| Compound | Space group | System | Functional | Result |
|---|---|---|---|---|
| 2H-molybdenum(IV) telluride | - | +2.25% [1-100] uniaxial strain | rev-vdW-DF2 | mean ε_trans -0.482 % |
| PtRu | P4/mmm | +4.5% [100]/[001] shear strain | PBEsol | D(E) averaged from about 0.2 eV below to about 0.2 eV above EF 1.379 states/eV per atom; ⟨vF⟩ 4.856 10⁵ m/s; strain energy 19.60 meV per atom; τ 9.822 GPa |